First-principles data

Compound; System; Method; Remark; Angle between the chain axis and the surface normal [°]
bare Co(0001); ordered monolayer of the carboxylic acid C12H25NO2 (R-COOH → RCOO* + ½ H2, R = 11-aminoundecyl), 3.81 molecules per nm², 1 per cell; rev-vdW-DF2; "this kind of calculation missed its lab check; such tilts were far too large"; 46